Simulation summary

According to an optimally tuned hybrid with spin-orbit coupling, BrCuSeTe (P21/c, No. 14) has a calculated band gap of 1.98 eV.
At the HSEsol level, Al2BeSb2Te (Imm2, No. 44) shows a calculated band gap of 1.72 eV.
At the r2SCAN+rVV10 level, NdSn2Sb2 (Fmmm) (remark: 4f levels left out) shows a calculated band gap of 0.00 eV.
At the r2SCAN+U level, KVTcO5 (C2/c) shows a calculated band gap of 0.55 eV.
At the HSE06 hybrid DFT level, SrO (P63/mmc) shows a calculated band gap of 4.68 eV. In the lab, SrO (Fm-3m) shows a band gap of 5.7 eV.
According to r2SCAN+rVV10, Th2ScH6 (I4/mmm) has a calculated band gap of 0.00 eV.
According to HSE06 hybrid DFT, BaCuSi2P3 (P21/m) has a calculated band gap of 1.12 eV.
At the r2SCAN meta-GGA level, In3Pd2Y12 (I4/mmm, No. 139) shows a calculated band gap of 0.00 eV.
At the GW (G₀W₀@HSE06) level, LiPrPtSn (F-43m, No. 216) (start: HSE06) (remark: 4f levels left out) shows a calculated band gap of 0.90 eV.
At the r2SCAN meta-GGA level, La2O2(CN2) (P-3m1) shows a calculated band gap of 4.08 eV.
At the r2SCAN meta-GGA level, BaCo2Si2 (I4/mmm, No. 139) shows a calculated band gap of 0.00 eV.
According to HSE06 with spin-orbit coupling, chalcopyrite LiGaTe2 (I-42d) has a calculated band gap of 2.28 eV. Measurements on LiGaTe2 (I-42d) find a band gap of 2.41 eV (chalcopyrite, single crystal, 298 K).
According to HSE06 hybrid DFT, Tl2AuGaSe4 (I4/mcm) has a calculated band gap of 0.23 eV.
According to HSE06 hybrid DFT, Be2MgSe3 (Cc, No. 9) has a calculated band gap of 4.26 eV.
According to HSE06 hybrid DFT, Ca3O9Tl4 (C2/m, No. 12) has a calculated band gap of 1.63 eV.
According to HSE06 hybrid DFT, I4Tl2Zn (P21, No. 4) has a calculated band gap of 3.55 eV.
According to HSE06 hybrid DFT, AlC2NaO6 (R3, No. 146) has a calculated band gap of 6.51 eV.
According to DD-r2SCANH with spin-orbit coupling, BiCs2F6Rb (Fm-3m, No. 225) has a calculated band gap of 7.94 eV.
At the r2SCAN+rVV10 level, K2PtBr4 (P4/mmm) shows a calculated band gap of 1.65 eV.
At the HSEsol level, K2S2 (P-62m, No. 189) shows a calculated band gap of 2.53 eV.
At the DFT (PBE) level, CuErSn (P63mc, No. 186) (remark: 4f levels left out) shows a calculated band gap of 0.00 eV.
According to r2SCAN+U, O2W (P42/mnm, No. 136) has a calculated band gap of 0.00 eV.
According to HSE06 hybrid DFT, Ba2CdO3 (Cmcm, No. 63) has a calculated band gap of 3.72 eV.
According to HSE06 hybrid DFT, La2InSe4Cl (Pmc21) has a calculated band gap of 1.51 eV.